First-principles data

Co in an interstitial position in silver mercury aluminum selenide AgHg2AlSe4 [I-42m] was studied in the study of a defect (r2SCAN+rVV10, against HSE06's band edges), where its defect formation energy (DFE) with EF at the center of the band gap, under defect-favoring growth conditions equals 0.54 eV and its interstitial formation energy at mid-gap (elemental reference) equals 0.40 eV.

Within evGW0, the strontium scandium sulfide SrSc2S4 [Pnma] is found to have a theoretical VBM–CBM gap of 3.17 eV.

Within r2SCAN meta-GGA, the (101) face of strontium cadmium oxide SrCd3O4 [C2/m] is found to have a surface formation energy of 0.71 J/m^2.

Within r2SCAN+U, the Zn2MnGeO6 (0001) surface [R3] is found to have a surface formation energy of 0.63 J/m^2.

Within r2SCANh, the nickel iridium oxide NiIrO4 [Cmmm] (remark: the magnetic order is undecided) is found to have a magnetization M of 0.00 μ_B/atom.

Within r2SCAN+U, at the ground state's structure, SrYF5 [C2/c] is found to have a predicted Ce³⁺ 5d level position below the host CBM of 1.68 eV.

SrCaTbBiO6 [P2_1] was studied in r2SCAN+rVV10 (remark: 4f moments left out), where its magnetization M equals 0.00 μ_B/atom.

the Ca7Zn24GeO32 (001) surface [P1] was studied in r2SCAN meta-GGA, where its surface formation energy equals 0.70 J/m^2.

The (01-15) surface of Li2CuAl2 [R-3m] was studied in r2SCAN meta-GGA, where its workfunction equals 4.11 eV.

The (01-12) face of calcium molybdenum oxide Ca3MoO6 [R-3] was studied in r2SCAN meta-GGA, where its surface formation energy equals 1.05 J/m^2.

Within r2SCAN meta-GGA, the Y-Ni-Bi compound Y12Ni6Bi [Im-3] (remark: the magnetic order is undecided) is found to have a magnetization M of 0.07 μ_B/atom.

Within r2SCAN meta-GGA, interstitial Be in Mn3CoSi4 [R3] is found to have a binding energy of an extra beryllium atom to the host lattice of -1.20 eV, a relaxation volume Ω_rel of an interstitial beryllium atom of 7.4 Å3 and a total magnetic moment of the cell with one extra Be atom relative to the pristine cell of -2.87 Bohr magnetons.